Task: estimate the B3LYP-D4/C-PCM with 12 explicit outer waters result for the aqueous species In(C5H7O2)(OH)(H2O)3⁺ (octahedral, singlet, ligand bound by 2 carbonyl O; ligand, in any protonation state: acetylacetonate).
Answer: mean bond length from In to the ligand's carbonyl O 2.174 Å, average In–OH bond length 2.085 Å, average In–O_w bond distance 2.238 Å, H-bond count with outer waters (solute as donor) 6 and H-bond count with outer waters (solute as acceptor) 5